Compound & Space group & Case & Method & Remark & Smallest-magnitude principal component of A(²⁷Al) [MHz] & ²⁷Al principal hyperfine constant A$_{ii}$ (middle in magnitude) [MHz] & Largest-magnitude principal component of A(²⁷Al) [MHz] \\
\hline
wurtzite AlN & P63mc & B on Al's site next to a vacancy of N, charge +2, spin 1/2, about Cs symmetry, nucleus: Al with 4 N at 1.88 to 1.98 Å, 3.09 Å from the atom with the most spin & DFT-HSE06 & the isotropic part lacks core polarization & 6.44 & 6.45 & 7.50 \\